First-principles data

We ran PBEsol on r²SCAN geometries on the recoil ejection of I from the surface of Si(111), with one H on each top Si atom, then modified (H replaced by I: 2.6 per nm²) (kick along the outward normal to the I atom, which has 1 I-Si bond to the surface and is outermost, 1.15 nm² cell at 0 K) (remark: the same calculation in r2SCAN missed its lab check on differences between elements' cohesive energies) and found that its energy required to fully detach neutral I without re-optimisation of any atomic positions is 3.33 eV.

When the recoil ejection of Al from the surface of reconstructed OH-terminated amorphous Al2O3 (PKA: Al with 4 Al–O bonds to the surface, depth from topmost atom: 3.04 Å, direction: outward normal, cell: 1.11 nm², temperature: 0 K) is calculated with r²SCAN+rVV10 on r²SCAN geometries (remark: not checked against measurements; a learned potential made the glass), the energy required to fully detach neutral Al without re-optimisation of any atomic positions is 17.01 eV.

When the recoil ejection of Cl from the surface of amorphous HfO2 with 6.7 OH per nm², then modified (added HCl: 0.8 per nm²) (Cl atom 1.27 Å below the topmost atom, with 1 Cl-Hf bond to the surface, recoil along the outward surface normal, 1.19 nm² cell, 0 K) is calculated with r2SCAN (remark: not checked against measurements; a learned potential made the glass), the energy required to fully detach neutral Cl without re-optimisation of any atomic positions is 5.75 eV.

We ran r²SCAN+rVV10 on r²SCAN geometries on the recoil ejection of H from the surface of HF-dosed α-cristobalite SiO2(101) (4.9 nm⁻² HF on a surface with 4.9 nm⁻² F) (kick along the outward normal to the H atom and not to its ligands, which has 1 H-F bond to the surface or its ligands and lies 1.16 Å below the highest atom, 1.63 nm² cell at 0 K) (remark: not checked against measurements) and found that its energy required to fully detach neutral H without re-optimisation of any atomic positions is 6.41 eV.